Within SevenNet-0 (machine-learned potential), a neutral V_{Cr} center in Cr1 Pd3 Ti4 in #123 (supercell size: 32 atoms, reference: pure elements) is found to have a defect formation enthalpy ΔHf of 1.67 eV.

Within HSE06 hybrid DFT, a neutral He interstitial in Y8CP3Se3 in R-3m (30-atom cell, from the pure elements) (remark: doubtful: it includes the strain energy of another functional's geometry) is found to have a defect formation enthalpy ΔHf of 0.86 eV.

Within r2SCAN meta-GGA, the (100) Pt1 Ta4 surface in #87 (3.5 Å thick film) is found to have a DOS within ~0.2 eV of EF of 0.770 states/eV per atom.

Within HSE06 hybrid DFT, Cd2 Cs3 O8 Ti2 Tl1 in #81 is found to have an energy at which optical absorption first reaches 10 per micrometre of 4.842 eV, a reflectivity at 589 nm of 9.299 %, a refractive index at 589 nm of 1.877, an imaginary part of the refractive index at 589 nm of 0.000, a refractive index at 193 nm of 2.215 and an imaginary part of the refractive index at 193 nm of 0.494.

the (10-10) Co4 Ta1 W1 surface in #164 (4.0 Å thick film) was studied in DFT (PBEsol), where its magnetic moment per atom equals 0.36 μ_B/atom.

A neutral V_{La} center (13-fold site) in Ge1 La3 N1 in #12 (supercell of 30 atoms) was studied in r2SCAN meta-GGA, where its DOS within ~0.4 eV of EF equals 0.620 states/eV per atom.

Within SOGGA, S5 Se3 Sn2 Ta1 Ti1 in #6 (remark: doubtful: it includes the strain energy of another functional's geometry) is found to have a mixing energy relative to TiSn2TaS8 and TiSn2TaSe8 in the P2/m structure of 1.585 meV/atom.

Ag1 Cd2 Ga1 Se4 in #121 was studied in HISS, where its conduction-band effective mass equals 0.13 m₀.